DFT results

monoclinic ZrO$_{2}$, osmium-for-zirconium substitution, charge +3, spin 1/2, about C1 symmetry, nucleus: O with 1 Os at 2.11 Å, 3 Zr at 2.22 to 2.35 Å and 2 O at 2.34 to 2.39 Å, 2.11 Å from the atom with the most spin by HSE06 → oxygen-17 hyperfine interaction tensor eigenvalue closest to zero 0.82 MHz, intermediate-magnitude principal value of the ¹⁷O hyperfine tensor -3.24 MHz, largest-magnitude principal value of the ¹⁷O hyperfine tensor 8.95 MHz, core contribution to the ¹⁷O Fermi contact term -1.67 MHz
monoclinic HfO$_{2}$, complex of a tin-for-hafnium substitution and a tin-for-hafnium substitution, charge +1, spin 1/2, about C1 symmetry, nucleus: O with 1 Sn at 2.17 Å and 2 Hf at 2.18 to 2.24 Å, with the most spin by HSE06 → oxygen-17 hyperfine interaction tensor eigenvalue closest to zero 70.8 MHz, intermediate-magnitude principal value of the ¹⁷O hyperfine tensor 72.9 MHz, largest-magnitude principal value of the ¹⁷O hyperfine tensor -286 MHz, core contribution to the ¹⁷O Fermi contact term 102 MHz
alpha-Al$_{2}$O$_{3}$ in R-3c, no. 167, rhenium-for-aluminum substitution, charge +1, spin 3/2, about C3 symmetry, nucleus: O with 3 Al at 1.86 to 2.01 Å and 1 Re at 1.98 Å, 1.98 Å from the atom with the most spin, mean of 3 alike by HSE06 → oxygen-17 hyperfine interaction tensor eigenvalue closest to zero -3.60 MHz, intermediate-magnitude principal value of the ¹⁷O hyperfine tensor 4.87 MHz, largest-magnitude principal value of the ¹⁷O hyperfine tensor -6.41 MHz, core contribution to the ¹⁷O Fermi contact term 3.59 MHz
ordered Hf$_{0.5}$Zr$_{0.5}$O$_{2}$ in Pc, no. 7, complex of a tungsten-for-hafnium substitution and a silicon-for-hafnium substitution, polar orthorhombic phase, Hf and Zr in alternate (001) planes, charge +1, spin 1/2, about C1 symmetry, nucleus: O with 1 W at 1.97 Å, 1 Hf at 2.18 Å and 1 Zr at 2.22 Å, 1.97 Å from the atom with the most spin by HSE06 → oxygen-17 hyperfine interaction tensor eigenvalue closest to zero 7.40 MHz, intermediate-magnitude principal value of the ¹⁷O hyperfine tensor 9.58 MHz, largest-magnitude principal value of the ¹⁷O hyperfine tensor -16.2 MHz, core contribution to the ¹⁷O Fermi contact term 4.40 MHz
quartz-type GeO$_{2}$, complex of a silicon-for-germanium substitution and a hafnium-for-germanium substitution, charge +1, spin 1/2, about C1 symmetry, nucleus: O with 1 Si at 1.61 Å and 1 Ge at 1.76 Å, 2.57 Å from the atom with the most spin by HSE06 (remark: HSE06, which gave the structure, may spread the hole too far) → oxygen-17 hyperfine interaction tensor eigenvalue closest to zero 3.51 MHz, intermediate-magnitude principal value of the ¹⁷O hyperfine tensor 4.20 MHz, largest-magnitude principal value of the ¹⁷O hyperfine tensor -13.9 MHz, core contribution to the ¹⁷O Fermi contact term 4.88 MHz
periclase (MgO), platinum-for-magnesium substitution, charge +1, spin 1/2, about D4h symmetry, nucleus: O with 5 Mg at 2.02 to 2.11 Å and 1 Pt at 2.26 Å, 2.26 Å from the atom with the most spin, mean of 2 alike by HSE06 → oxygen-17 hyperfine interaction tensor eigenvalue closest to zero -72.4 MHz, intermediate-magnitude principal value of the ¹⁷O hyperfine tensor -72.4 MHz, largest-magnitude principal value of the ¹⁷O hyperfine tensor -153 MHz, core contribution to the ¹⁷O Fermi contact term 21.7 MHz
hafnon (HfSiO$_{4}$), complex of a fluorine-for-oxygen substitution and a fluorine-for-oxygen substitution, charge +1, spin 1/2, about C2 symmetry, nucleus: O with 1 Si at 1.63 Å and 2 Hf at 2.13 to 2.24 Å, 3.41 Å from the atom with the most spin, mean of 2 alike by HSE06 (remark: this charge is never the stable one) → oxygen-17 hyperfine interaction tensor eigenvalue closest to zero -9.85 MHz, intermediate-magnitude principal value of the ¹⁷O hyperfine tensor -9.95 MHz, largest-magnitude principal value of the ¹⁷O hyperfine tensor -17.2 MHz, core contribution to the ¹⁷O Fermi contact term 1.61 MHz
anatase TiO$_{2}$ in I4$_{1}$/amd, no. 141, cobalt-for-titanium substitution, charge -2, spin 3/2, about C2 symmetry, nucleus: O with 2 Ti at 1.83 to 1.92 Å and 1 Co at 2.02 Å, 2.02 Å from the atom with the most spin, mean of 2 alike by HSE06 → oxygen-17 hyperfine interaction tensor eigenvalue closest to zero -11.9 MHz, intermediate-magnitude principal value of the ¹⁷O hyperfine tensor -13.2 MHz, largest-magnitude principal value of the ¹⁷O hyperfine tensor -17.4 MHz, core contribution to the ¹⁷O Fermi contact term 0.99 MHz
alpha-quartz SiO2 in P3221, Ga on Si's site next to interstitial Li, charge +1, spin 1/2, about C1 symmetry, nucleus: O with 1 Si at 1.61 Å, 1 Ga at 1.81 Å and 1 Li at 1.94 Å, 3.02 Å from the atom with the most spin by HSE06 (remark: HSE06, which gave the structure, may spread the hole too far) → oxygen-17 hyperfine interaction tensor eigenvalue closest to zero 3.18 MHz, intermediate-magnitude principal value of the ¹⁷O hyperfine tensor 3.23 MHz, largest-magnitude principal value of the ¹⁷O hyperfine tensor -9.53 MHz, core contribution to the ¹⁷O Fermi contact term 3.35 MHz